MgPd14Cu (Amm2) / r2SCAN / number of electrons in occupied 4d states per Pd atom: 9.3 / E_F-referenced center of mass of the occupied Pd 4d partial DOS: -2.56 eV / number of electrons in occupied 3d states per Cu atom: 9.8 / E_F-referenced center of mass of the occupied Cu 3d partial DOS: -2.03 eV
Ga4V8CN3 (P-3m1) / r2SCAN / number of electrons in occupied 2p states per C atom: 3.2 / E_F-referenced center of mass of the occupied C 2p partial DOS: -4.73 eV / number of electrons in occupied 2p states per N atom: 4.1 / E_F-referenced center of mass of the occupied N 2p partial DOS: -6.53 eV
Mg11Pd4In9 (Cmmm) / r2SCAN / number of electrons in occupied 4d states per Pd atom: 9.6 / E_F-referenced center of mass of the occupied Pd 4d partial DOS: -3.39 eV / number of electrons in occupied 5s states per In atom: 1.4 / E_F-referenced center of mass of the occupied In 5s partial DOS: -5.60 eV / number of electrons in occupied 5p states per In atom: 2.8 / E_F-referenced center of mass of the occupied In 5p partial DOS: -3.01 eV
Ni5Co2La4 (P2/m) / r2SCAN / number of electrons in occupied 3d states per Ni atom: 8.9 / E_F-referenced center of mass of the occupied Ni 3d partial DOS: -1.83 eV
La2O5Se (Pc) / r2SCAN / number of electrons in occupied 5d states per La atom: 1.2 / centre of gravity of the occupied La 5d states with respect to the top of the valence band: -2.01 eV / number of electrons in occupied 4f states per La atom: 0.2 / centre of gravity of the occupied La 4f states with respect to the top of the valence band: -1.10 eV / number of electrons in occupied 4p states per Se atom: 2.1 / centre of gravity of the occupied Se 4p states with respect to the top of the valence band: -5.22 eV
CoPdRhS4 (Imma) / r2SCAN / number of electrons in occupied 3d states per Co atom: 7.7 / E_F-referenced center of mass of the occupied Co 3d partial DOS: -1.96 eV / number of electrons in occupied 4d states per Pd atom: 8.9 / E_F-referenced center of mass of the occupied Pd 4d partial DOS: -3.01 eV / number of electrons in occupied 4d states per Rh atom: 7.8 / E_F-referenced center of mass of the occupied Rh 4d partial DOS: -3.00 eV
AuAg2Pd9 (P4/mmm) / r2SCAN / number of electrons in occupied 4d states per Pd atom: 9.3 / E_F-referenced center of mass of the occupied Pd 4d partial DOS: -2.26 eV / number of electrons in occupied 4d states per Ag atom: 9.8 / E_F-referenced center of mass of the occupied Ag 4d partial DOS: -4.20 eV / number of electrons in occupied 5d states per Au atom: 9.7 / E_F-referenced center of mass of the occupied Au 5d partial DOS: -3.97 eV
RbNaAuAs (P21/m) / r2SCAN+rVV10 / number of electrons in occupied 4p states per Rb atom: 6.0 / centre of gravity of the occupied Rb 4p states with respect to the top of the valence band: -12.01 eV / number of electrons in occupied 5d states per Au atom: 9.7 / centre of gravity of the occupied Au 5d states with respect to the top of the valence band: -4.00 eV / number of electrons in occupied 4s states per As atom: 1.8 / centre of gravity of the occupied As 4s states with respect to the top of the valence band: -10.03 eV
GaIrY2 (P21/m) / r2SCAN / number of electrons in occupied 4d states per Y atom: 2.0 / E_F-referenced center of mass of the occupied Y 4d partial DOS: -2.08 eV / number of electrons in occupied 5d states per Ir atom: 8.1 / E_F-referenced center of mass of the occupied Ir 5d partial DOS: -2.52 eV / number of electrons in occupied 4s states per Ga atom: 1.2 / E_F-referenced center of mass of the occupied Ga 4s partial DOS: -6.51 eV
InTl2P2S7 (C2/m) / r2SCAN+rVV10 / number of electrons in occupied 3p states per P atom: 2.9 / number of electrons in occupied 3p states per S atom: 4.5 / centre of gravity of the occupied S 3p states with respect to the top of the valence band: -2.36 eV
La2MgIr4Sb3 (P-4m2) / r2SCAN / number of electrons in occupied 5s states per Sb atom: 1.5 / E_F-referenced center of mass of the occupied Sb 5s partial DOS: -10.68 eV / number of electrons in occupied 5p states per Sb atom: 3.4 / E_F-referenced center of mass of the occupied Sb 5p partial DOS: -4.43 eV
Ni2SmP2 (I4/mmm) / r2SCAN / number of electrons in occupied 5d states per Sm atom: 2.5 / E_F-referenced center of mass of the occupied Sm 5d partial DOS: -3.65 eV / number of electrons in occupied 3d states per Ni atom: 8.9 / E_F-referenced center of mass of the occupied Ni 3d partial DOS: -2.44 eV / number of electrons in occupied 3p states per P atom: 3.7 / E_F-referenced center of mass of the occupied P 3p partial DOS: -5.11 eV
C14H6S4 (C2/c) / r2SCAN+rVV10 / number of electrons in occupied 2p states per C atom: 3.0 / number of electrons in occupied 1s states per H atom: 0.7 / centre of gravity of the occupied H 1s states with respect to the top of the valence band: -7.21 eV / number of electrons in occupied 3p states per S atom: 3.9 / centre of gravity of the occupied S 3p states with respect to the top of the valence band: -4.42 eV
C2H9FeNO7P2 (P-1) / r2SCAN+U+rVV10 / number of electrons in occupied 2p states per N atom: 4.2 / centre of gravity of the occupied N 2p states with respect to the top of the valence band: -8.57 eV / number of electrons in occupied 1s states per H atom: 0.5 / centre of gravity of the occupied H 1s states with respect to the top of the valence band: -7.55 eV / number of electrons in occupied 3d states per Fe atom: 6.2 / centre of gravity of the occupied Fe 3d states with respect to the top of the valence band: -3.27 eV
Co3Zn22 (C2/m) / r2SCAN / number of electrons in occupied 3d states per Co atom: 8.3 / E_F-referenced center of mass of the occupied Co 3d partial DOS: -1.46 eV / number of electrons in occupied 3d states per Zn atom: 10 / E_F-referenced center of mass of the occupied Zn 3d partial DOS: -7.73 eV
LiRh3Si2 (P-3m1) / r2SCAN / number of electrons in occupied 4d states per Rh atom: 8.5 / E_F-referenced center of mass of the occupied Rh 4d partial DOS: -3.79 eV / number of electrons in occupied 3p states per Si atom: 2.7 / E_F-referenced center of mass of the occupied Si 3p partial DOS: -5.34 eV
Au2BaSb2 (P21/m) / r2SCAN+rVV10 / number of electrons in occupied 5p states per Sb atom: 3.9 / E_F-referenced center of mass of the occupied Sb 5p partial DOS: -3.28 eV
CeTl3Cl7 (Cm) / r2SCAN+rVV10 / number of electrons in occupied 6s states per Tl atom: 1.9 / centre of gravity of the occupied Tl 6s states with respect to the top of the valence band: -2.88 eV / number of electrons in occupied 6p states per Tl atom: 0.7 / number of electrons in occupied 5d states per Ce atom: 1.9 / number of electrons in occupied 4f states per Ce atom: 1.0 / centre of gravity of the occupied Ce 4f states with respect to the top of the valence band: -1.25 eV
In5ZnCa (P4/mmm) / r2SCAN / number of electrons in occupied 3d states per Zn atom: 9.9 / E_F-referenced center of mass of the occupied Zn 3d partial DOS: -7.85 eV / number of electrons in occupied 5s states per In atom: 1.3 / E_F-referenced center of mass of the occupied In 5s partial DOS: -5.19 eV / number of electrons in occupied 5p states per In atom: 2.2 / E_F-referenced center of mass of the occupied In 5p partial DOS: -3.08 eV
Al3La3Ge2 (Cmcm) / r2SCAN / number of electrons in occupied 5d states per La atom: 2.2 / E_F-referenced center of mass of the occupied La 5d partial DOS: -1.82 eV / number of electrons in occupied 4f states per La atom: 0.1 / E_F-referenced center of mass of the occupied La 4f partial DOS: -1.69 eV / number of electrons in occupied 3p states per Al atom: 2.0 / E_F-referenced center of mass of the occupied Al 3p partial DOS: -2.49 eV
BiIn2Te4 (I4/m) / r2SCAN+rVV10 / number of electrons in occupied 6s states per Bi atom: 2.0 / centre of gravity of the occupied Bi 6s states with respect to the top of the valence band: -10.23 eV / number of electrons in occupied 6p states per Bi atom: 2.7 / centre of gravity of the occupied Bi 6p states with respect to the top of the valence band: -2.07 eV / number of electrons in occupied 5s states per In atom: 1.1 / centre of gravity of the occupied In 5s states with respect to the top of the valence band: -5.61 eV
YCu2Sb2 (Cmcm) / r2SCAN / number of electrons in occupied 5p states per Sb atom: 3.6 / E_F-referenced center of mass of the occupied Sb 5p partial DOS: -3.37 eV
HgAgCs2Cl6 (I4/mmm) / r2SCAN+rVV10 / number of electrons in occupied 3p states per Cl atom: 5.6 / centre of gravity of the occupied Cl 3p states with respect to the top of the valence band: -2.30 eV
Al5Ag4La2 (Immm) / r2SCAN / number of electrons in occupied 5d states per La atom: 2.3 / E_F-referenced center of mass of the occupied La 5d partial DOS: -2.28 eV / number of electrons in occupied 4f states per La atom: 0.1 / E_F-referenced center of mass of the occupied La 4f partial DOS: -2.02 eV / number of electrons in occupied 4d states per Ag atom: 9.7 / E_F-referenced center of mass of the occupied Ag 4d partial DOS: -5.68 eV
La2PdAl3 (P63/mmc) / r2SCAN / number of electrons in occupied 5d states per La atom: 2.4 / E_F-referenced center of mass of the occupied La 5d partial DOS: -2.05 eV / number of electrons in occupied 4f states per La atom: 0.2 / E_F-referenced center of mass of the occupied La 4f partial DOS: -1.37 eV / number of electrons in occupied 4d states per Pd atom: 9.2 / E_F-referenced center of mass of the occupied Pd 4d partial DOS: -3.37 eV
Ga2ZnTi (P4/mmm) / r2SCAN / number of electrons in occupied 4p states per Ga atom: 2.5 / E_F-referenced center of mass of the occupied Ga 4p partial DOS: -4.17 eV
CsNa2MoF6 (P21/c) / r2SCAN+U / number of electrons in occupied 5p states per Cs atom: 5.9 / centre of gravity of the occupied Cs 5p states with respect to the top of the valence band: -7.53 eV / number of electrons in occupied 4d states per Mo atom: 3.9 / centre of gravity of the occupied Mo 4d states with respect to the top of the valence band: -2.44 eV / number of electrons in occupied 2p states per F atom: 5.7 / centre of gravity of the occupied F 2p states with respect to the top of the valence band: -4.16 eV
C6H5FeO5S (C2/c) / r2SCAN+rVV10 / number of electrons in occupied 3d states per Fe atom: 6.9 / centre of gravity of the occupied Fe 3d states with respect to the top of the valence band: -2.11 eV / number of electrons in occupied 1s states per H atom: 0.6 / centre of gravity of the occupied H 1s states with respect to the top of the valence band: -5.68 eV / number of electrons in occupied 2p states per C atom: 2.4 / centre of gravity of the occupied C 2p states with respect to the top of the valence band: -6.02 eV
Pd6ScCa (P4/mmm) / r2SCAN / number of electrons in occupied 3d states per Sc atom: 1.7 / E_F-referenced center of mass of the occupied Sc 3d partial DOS: -2.69 eV / number of electrons in occupied 4d states per Pd atom: 9.4 / E_F-referenced center of mass of the occupied Pd 4d partial DOS: -2.50 eV
Sn2Ga3CuCa3 (P-62m) / r2SCAN / number of electrons in occupied 5s states per Sn atom: 1.5 / E_F-referenced center of mass of the occupied Sn 5s partial DOS: -7.29 eV / number of electrons in occupied 5p states per Sn atom: 3.4 / E_F-referenced center of mass of the occupied Sn 5p partial DOS: -2.08 eV
Cs3TlCe2S6 (C2/m) / r2SCAN+rVV10 / number of electrons in occupied 5p states per Cs atom: 5.9 / centre of gravity of the occupied Cs 5p states with respect to the top of the valence band: -8.47 eV / number of electrons in occupied 6s states per Tl atom: 1.9 / centre of gravity of the occupied Tl 6s states with respect to the top of the valence band: -3.86 eV / number of electrons in occupied 6p states per Tl atom: 1.0 / number of electrons in occupied 5d states per Ce atom: 2.1
CaTi2O9P2 (Pnma) / r2SCAN+U / number of electrons in occupied 3d states per Ti atom: 2.1 / centre of gravity of the occupied Ti 3d states with respect to the top of the valence band: -3.64 eV / number of electrons in occupied 3p states per P atom: 1.0 / centre of gravity of the occupied P 3p states with respect to the top of the valence band: -8.12 eV / number of electrons in occupied 2p states per O atom: 5.1 / centre of gravity of the occupied O 2p states with respect to the top of the valence band: -5.71 eV